First-principles data

Crystal  Symmetry  Theory  Result
tetragonal La8SiBi5  I-4  r²SCAN+rVV10  elastic constant (C11) 103 GPa; elastic constant (C12) 25.9 GPa; elastic constant (C13) 22.9 GPa; elastic constant (C33) 94.8 GPa; elastic constant (C44) 21.7 GPa; elastic constant (C66) 24.8 GPa
orthorhombic GaNi2Mg6  Immm  r2SCAN  permittivity at 633 nm (ε1) -12; permittivity at 633 nm (ε2) 23
ScCoGe  P4/nmm  r2SCAN  nearest neighbours (Co–Ge) 2.42 Å; nearest neighbours (Sc–Co) 2.75 Å
monoclinic Ti6Sr2O11N2  Cm  r²SCAN shifted to the HSE06 gap  refractive index at long wavelengths 2.25; electronic permittivity 5.06; refractive index at 589 nm 2.34; birefringence at long wavelengths 0.180; birefringence at 589 nm 0.214; Abbe number 18
monoclinic PaLiRbS3  P2_1/m  HSE06  calculated least direct gap 2.14 eV
monoclinic Ti2MgS4  C2/m  r2SCAN  resistivity times mean free path along worst axis 157 ×10⁻¹⁶ Ω m²; spin polarisation of current 93 %
FrLiSO3·2H2O  Cm  r²SCAN shifted to the HSE06 gap  onset of direct absorption at 1 per μm 6.06 eV; calculated onset above band gap 0.52 eV; onset of direct absorption at 10 per μm 6.22 eV; direct absorption at 589 nm 0.00 per μm; efficiency of an ideal solar cell 0.5 μm thick by direct absorption 0.0 %
rhombohedral MnO2  R-3m  r²SCAN+U+rVV10  electron density of states mass 2.0 m_e; effective density of conduction states at 300 K 7.3e+19 per cm³; distance to the next conduction band of its spin 0.36 eV; distance to the conduction bottom of the other spin 0.63 eV; hole mass 4.2 m_e; hole density of states mass 13 m_e
HfTa4Nb  P-3m1  r2SCAN  interband ε2 (3 eV) 13; interband ε2 (5 eV) 18
orthorhombic CdRb2I2Cl2  Ama2  HSE06  calculated band gap 4.50 eV
monoclinic Al6Hf2Ge  C2/m  r2SCAN  absorption of a small sphere in water (400 to 700 nm) 9.4 μm²/μm³; absorption of a small sphere in water (700 to 1350 nm) 3.3 μm²/μm³
tetragonal Ru2CeP2  I4/mmm  r2SCAN  mean interband ε2 from 800 to 2500 nm 28
orthorhombic Ag2TeO4  Fddd  r2SCAN  states at the Fermi level per eV per atom of its element (Ag 4d) 0.091; states at the Fermi level per eV per atom of its element (Te 5s) 0.001; states at the Fermi level per eV per atom of its element (Te 5p) 0.002; states at the Fermi level per eV per atom of its element (O 2p) 0.028
tetragonal Ga2InY2  P4/mbm  r2SCAN  field gradient Vzz (Ga) -7.86 ×10²¹ V/m²; field gradient's asymmetry (Ga) 0.83; quadrupole coupling size (Ga) 32.5 MHz; highest NQR line (Ga) 18.0 MHz
orthorhombic NpPdNi2O8  Cmmm  r²SCAN+U  plasma frequency 1.32 eV; rms Fermi velocity 2.14 ×10⁵ m/s; resistivity times mean free path 66.8 ×10⁻¹⁶ Ω m²; lowest plasma frequency 1.01 eV; highest plasma frequency 1.52 eV; resistivity times mean free path along best axis 48.6 ×10⁻¹⁶ Ω m²
monoclinic ZnBa2Cl6  P2_1/c  r²SCAN+rVV10 shifted to the HSE06 gap  onset of direct absorption at 1 per μm 6.29 eV; calculated onset above band gap 0.22 eV; onset of direct absorption at 10 per μm 6.66 eV; direct absorption at 589 nm 0.00 per μm; efficiency of an ideal solar cell 0.5 μm thick by direct absorption 0.0 %
tetragonal PdYbF4  I4/mcm  r2SCAN  formation energy -2.97 eV/atom
tetragonal Al6GaAuLa2  P4mm  r2SCAN  states at the Fermi level per eV per atom of its element (La 5d) 0.38; states at the Fermi level per eV per atom of its element (La 4f) 0.090; states at the Fermi level per eV per atom of its element (Au 5d) 0.036; states at the Fermi level per eV per atom of its element (Ga 4s) 0.063; states at the Fermi level per eV per atom of its element (Ga 4p) 0.20; states at the Fermi level per eV per atom of its element (Al 3p) 0.15
tetragonal Zr2La2O5S2  I4/mmm  r²SCAN shifted to the HSE06 gap  onset of direct absorption at 1 per μm 3.98 eV; calculated onset above band gap 0.71 eV; onset of direct absorption at 10 per μm 4.80 eV; direct absorption at 589 nm 0.00 per μm; efficiency of an ideal solar cell 0.5 μm thick by direct absorption 0.3 %
orthorhombic Ga6Ag2Ba  Immm  r2SCAN  unscreened plasma energy of free electrons 4.47 eV; least unscreened plasma energy over polarisations 3.86 eV; lowest plasmon 11.87 eV; plasmonic quality −ε1/ε2 at 633 nm 0.02; sunlight absorbed by an opaque piece 40 %; daylight through a 10 nm film 15 %
ScZr2Ga2  P4/mbm  r2SCAN  resistivity times mean free path along worst axis 22.6 ×10⁻¹⁶ Ω m²; spin polarisation of current 52 %
tetragonal Au4Pd5W  P4/mmm  r2SCAN  formation energy -0.08 eV/atom
tetragonal ZrSrO3  P4mm  r2SCAN  electron density of states mass 0.81 m_e; effective density of conduction states at 300 K 1.8e+19 per cm³; distance to the next conduction band 0.26 eV; hole mass 1.8 m_e; hole density of states mass 6.5 m_e; effective density of valence states at 300 K 4.1e+20 per cm³
trigonal Al2ZnAu2Y  P-3m1  r2SCAN  states at Fermi level with spin-orbit coupling 0.42 per eV per atom
orthorhombic SnRh2Ca2  Immm  r2SCAN  mean interband ε2 from 800 to 2500 nm 19
orthorhombic Co2CrTi3  Cmmm  r2SCAN  colour CIELAB (L*) 77; colour CIELAB (a*) 1; colour CIELAB (b*) -2; colour CIELAB (C*) 2
hexagonal Y3C2Sb  P6_3/mmc  r2SCAN  states at the Fermi level 0.54 per eV per atom
Zn2NpI8  C2/m  r²SCAN+rVV10  volume 39.7 Å³/atom
rhombohedral Y8Ge3SbTe4  R-3m  r²SCAN+rVV10  band centre from the Fermi level (filled shells, Sb 5s) -9.76 eV; electrons per atom (filled shells, Sb 5p) 3.9; band centre from the Fermi level (filled shells, Sb 5p) -2.75 eV; electrons per atom (filled shells, Te 5s) 1.7; band centre from the Fermi level (filled shells, Te 5s) -12.16 eV; electrons per atom (filled shells, Te 5p) 4.6
V12FeSi3  Pmmm  r2SCAN  resistivity times mean free path along worst axis 18.6 ×10⁻¹⁶ Ω m²; spin polarisation of current -18 %
TiFeRh2  P4/mmm  r2SCAN  plasma frequency 3.97 eV; rms Fermi velocity 3.21 ×10⁵ m/s; resistivity times mean free path 11.6 ×10⁻¹⁶ Ω m²; lowest plasma frequency 3.30 eV; highest plasma frequency 5.06 eV; resistivity times mean free path along best axis 8.23 ×10⁻¹⁶ Ω m²
CaPdPtSi2  I-4m2  r2SCAN  bulk modulus 122 GPa